Calculated properties

Na2Sn3Br8 (C2/m)
functional: r²SCAN+rVV10
Sn-s weight at the VB edge: 36 %